Computed values

Within HSE06, tetragonal NaLiPbGeS4 (I-4) (remark: doubtful: the cell and its end members may not have kept one structure) is found to have a mixing enthalpy with respect to I-42m Li2PbGeS4 and I-42m Na2PbGeS4 of 0.758 meV/atom.

Within mBEEF, tetragonal TaNbCu3Al3 (P4mm) (under biaxial strain of +1.5% in the (001) plane) is found to have a DOS within ~0.2 eV of E_F of 0.518 states/eV per atom.

Within PBEsol, AuIrSe2 (R-3m) is found to have an atomic volume of 21.9 Å^3/atom.

rhombohedral ordered MnS0.4Te0.6 (R3m) was studied in PBEsol (remark: not the ground state), where its computed E_gap equals 0.00 eV.

tetragonal ScIrRhSi2 (I-4m2) was studied in HSE06, where its frequency of the lowest Γ-point optical mode (negative values denote imaginary frequencies) equals 128.9 cm⁻¹.

trigonal InGaBP3 (P3m1) (under biaxial strain of -1% in the (0001) plane) was studied in WC, where its computed direct band gap equals 0.252 eV.

Within LDA, tetragonal CaAuCuGe2 (I-4m2) is found to have a formation enthalpy of -0.46 eV atom⁻¹.

Within r2SCAN, cubic ScHfRuNi (F-43m) is found to have an atomic volume of 16.2 Å^3/atom.

rhombohedral Cs5CuSb2 (R-3m) was studied in PBEsol, where its formation enthalpy equals -0.36 eV atom⁻¹.

Within PBEsol, L12 Ni3Co (Pm-3m) (+0.8% biaxial strain in the (001) plane) is found to have an atomic volume of 10.5 Å^3/atom.

In3AuBi4 (I-42m) was studied in HSE06, where its frequency of the lowest Γ-point optical mode (negative values denote imaginary frequencies) equals 25.32 cm⁻¹.

rhombohedral Zr2Ti3Ir (R-3m) was studied in HSE06, where its DOS within ~0.2 eV of E_F equals 0.965 states/eV per atom.

ilmenite-type MnNiO3 (under biaxial strain of -3% in the (0001) plane) was studied in r2SCAN, where its atomic volume equals 9.0 Å^3/atom.

Within SG4, orthorhombic Ag2SbOF5 (Imm2) is found to have a m_e* of 0.54 m_e.

rhombohedral ordered Si0.25Ge0.75 (R3m) (under biaxial strain of -1.5% in the (0001) plane) was studied in MACE-MPA-0 (machine-learned potential), where its atomic volume equals 22.0 Å^3/atom.

monoclinic Li2BaI4 (C2/m) was studied in r2SCAN (remark: doubtful: two programs disagree under PBEsol), where its computed E_gap equals 4.37 eV.

Within r²SCAN+rVV10, tetragonal CdAg2VS4 (I-4) is found to have a net magnetic moment μ of 0.12 Bohr magnetons per atom.

trigonal Rb2NaAlF6 (P-3m1) was studied in r2SCAN (remark: without LO-TO splitting), where its highest Γ-point phonon frequency equals 611 cm⁻¹.

Within r2SCAN, Al2Ga2GeSb2Te (C2) is found to have a formation enthalpy of -0.25 eV atom⁻¹.

Within r²SCAN+SOC, cubic Sc2ZnIn (Fm-3m) is found to have an atomic volume of 20.5 Å^3/atom.

tetragonal K4H3F (I4/mmm) was studied in RPA@r²SCAN, where its formation enthalpy equals -0.95 eV atom⁻¹.

Within HISS, monoclinic RhAl3 (C2/c) is found to have a computed E_gap of 0.00 eV.

Within rVV10, AgH4MoNSe4 (I-4) is found to have a m_e* of 2.50 m_e.

Within r2SCAN, Cd3InGa2Sb3S3 (Cm) is found to have a m_e* of 0.08 m_e.